TlNaF2 (R-3m), (11-20) surface, 5.2 Å film
functional: DFT (PBEsol)
mean distance to the closest neighbouring atom: 2.361 angstrom
geometric slab thickness excluding atomic radii: 3.771 angstrom
minimum nearest-neighbour distance: 2.243 angstrom

rhombohedral Sb (#166), (10-11) surface plane, t_film = 14.4 Å
functional: DFT (PBE)
mean distance to the closest neighbouring atom: 2.960 angstrom
geometric slab thickness excluding atomic radii: 12.70 angstrom
minimum nearest-neighbour distance: 2.956 angstrom

Mg5CdO6 (C2/m), (100) surface, 4.6 Å film
functional: DFT (PBE)
mean distance to the closest neighbouring atom: 2.035 angstrom
geometric slab thickness excluding atomic radii: 3.343 angstrom
minimum nearest-neighbour distance: 2.007 angstrom

CuCl (#138), ultrathin sheet, 4-layer-thick film
functional: PBE+D3(BJ)
mean distance to the closest neighbouring atom: 2.165 angstrom
thickness d from the bottommost to the topmost atom: 20.60 angstrom
mean spacing of neighbouring layers: 5.739 angstrom

WNb, (100) film, about 10 Å thick, with Re for the outermost Nb
functional: DFT (LDA)
mean distance to the closest neighbouring atom: 2.632 angstrom
thickness d from the bottommost to the topmost atom: 7.494 angstrom
distance from a substituted site to the nearest host atom in the film: 2.578 angstrom

Mg4ZnO5 (#12), (1 0 0) surface plane, t_film = 8.6 Å
functional: DFT (PBEsol)
mean distance to the closest neighbouring atom: 1.964 angstrom
geometric slab thickness excluding atomic radii: 7.702 angstrom
minimum nearest-neighbour distance: 1.872 angstrom

Ga2Se2Te (#166), ultrathin sheet, 1-layer slab
functional: rev-vdW-DF2
mean distance to the closest neighbouring atom: 2.611 angstrom
thickness d from the bottommost to the topmost atom: 6.556 angstrom
a-axis lattice constant: 3.791 angstrom

WP, (100) surface slab, t ≈ 9 Å, outermost P atoms replaced with C
functional: DFT (PBE)
mean distance to the closest neighbouring atom: 2.310 angstrom
thickness d from the bottommost to the topmost atom: 6.455 angstrom
distance from a substituted site to the nearest host atom in the film: 2.206 angstrom

beta-TaNO (P21/c), (001) surface, 5.1 Å film
functional: DFT (LDA)
mean distance to the closest neighbouring atom: 1.932 angstrom
geometric slab thickness excluding atomic radii: 4.595 angstrom
minimum nearest-neighbour distance: 1.902 angstrom

marcasite FeS2 (#58), (0 1 0) surface plane, t_film = 13.5 Å
functional: DFT (PBE)
remark: doubtful
mean distance to the closest neighbouring atom: 2.199 angstrom
geometric slab thickness excluding atomic radii: 12.19 angstrom
minimum nearest-neighbour distance: 2.114 angstrom

Al3NPAs (#156), (11-20) surface plane, t_film = 5.5 Å
functional: DFT (r2SCAN)
mean distance to the closest neighbouring atom: 2.101 angstrom
geometric slab thickness excluding atomic radii: 4.543 angstrom
minimum nearest-neighbour distance: 1.808 angstrom

Zr3CN2 (#164), (10-10) surface plane, t_film = 11.4 Å
functional: DFT (PBE)
mean distance to the closest neighbouring atom: 2.197 angstrom
geometric slab thickness excluding atomic radii: 10.02 angstrom
minimum nearest-neighbour distance: 2.036 angstrom